Sc2Fe3Co [R-3m], (20-25) surface by DFT-r2SCAN → surface energy σ 2.3 J m-2
NaSiSe2 [P2/c] by r2SCAN+rVV10 → ρ 3.43 g/cm³, energy relative to competing phases 11 meV per atom, cohesion energy 3.69 eV atom⁻¹
RuTa2O6 [P42/mnm] by DFT-r2SCAN → ρ 8.96 g/cm³, energy relative to competing phases 80 meV per atom, cohesion energy 6.88 eV atom⁻¹
As2 Ca1 Fe4 O24 S4 [P-1, triclinic] by r2SCAN+rVV10 → ρ 3.45 g/cm³, energy relative to competing phases 29 meV per atom, cohesion energy 4.77 eV atom⁻¹
RhO(OH) (rhodium(III) oxide hydroxide) [P63mc, hexagonal], no spin by r2SCAN+rVV10 → calculated min. direct gap 1.80 eV
Bi3O2S2I [P4mm] by r2SCAN+D4 → calculated VBM–CBM gap 1.4 eV
Hf2 O6 Ti1 [P21/c, monoclinic] by r2SCAN0 → formation energy from the elements -3.7 eV atom⁻¹
Br1 P1 Sn1 [P41, tetragonal] by r2SCAN+rVV10 → Wulff-shape surface energy Σγ_hkl A_hkl/ΣA_hkl 0.21 J m-2, equilibrium morphology flatness 1, E_form (5 nm NP) -0.327 eV atom⁻¹